## calcium yttrium hafnium selenide (CaY2HfSe6) (Pmn21, no. 31)
r2SCAN+rVV10 results
Se vacancy formation energy E_vac at the surface: 2.92 eV

## As2Se3 (arsenic triselenide) (C2/m, no. 12)
r2SCAN+D4 results
Se vacancy formation energy E_vac at the surface: 0.97 eV

## Mg2Al2Se5 (C2)
r2SCAN+rVV10 results
Se vacancy formation energy E_vac at the surface: 2.17 eV

## Y2Th4SnSe12 (P-1)
r2SCAN+rVV10 results
Se vacancy formation energy E_vac at the surface: 2.48 eV